First-principles data

rutile GeO2 (P42/mnm) doped with Hf on 2.08% of the Ge sites (7.5×10²⁰ cm⁻³) (regularly spaced neutral dopants, constrained to the pristine r2SCAN cell, no SO coupling) was studied in TASK on r²SCAN geometries (remark: not checked against measurements), where its mean energy of the second-lowest Hf d level in the conduction band (above the valence band edge) equals 6.34 eV, its bottom of the second-lowest Hf d level in the conduction band (above the valence band edge) equals 6.26 eV, its top of the second-lowest Hf d level in the conduction band (above the valence band edge) equals 6.59 eV, its filling of the second-lowest Hf d level in the conduction band equals 0.0 % and its share on Hf of the second-lowest Hf d level in the conduction band equals 32 %.